FeCoNi2 (#123), +1% biaxial strain in the (001) plane / r2SCAN meta-GGA / lattice strain perpendicular to the (001) planes: -0.972 %
RbTaF6 (#225) / PBEsol+D3(BJ)-ATM / calculated minimum direct band gap: 6.670 eV
WMoIrRu (#47) / rev-vdW-DF2 (remark: doubtful: it includes the strain energy of another functional's geometry) / ΔHf: -0.14 eV/atom
Zn3S2Te (#119) / r²SCAN-L / calculated E_gap: 1.47 eV